DFT results

GGA-PBEsol gives Pb_Ge in Sn4GeSi3 (Amm2) (1 in every 4 substituted) a computed energy separation between the highest filled and lowest empty states of 0.000 eV.
optB86b-vdW predicts that Bi_Se (next to 3 Cd and 1 Zn) in Zn5Cd3S5Se3 (Pm) (1 in every 6 substituted) has a computed energy separation between the highest filled and lowest empty states of 0.000 eV.
rev-vdW-DF2 predicts that Bi_Te (6-fold site) in Sb2STe2 (R3m) (25% Bi-doped, under +1.2% (0001) epitaxial strain) has a computed energy separation between the highest filled and lowest empty states of 0.000 eV.
HSE06+D3(BJ) gives Bi_Se (site 4 of 4) in GaIn3Te2Se2 (P3m1) (1 in every 12 substituted) (remark: doubtful: the moment doesn't fit the electron count, so bands are partly filled on this k-mesh) a computed energy separation between the highest filled and lowest empty states of 0.000 eV, a total magnetic moment per cell of 0.591 μB and a maximum local spin moment of 0.130 μB.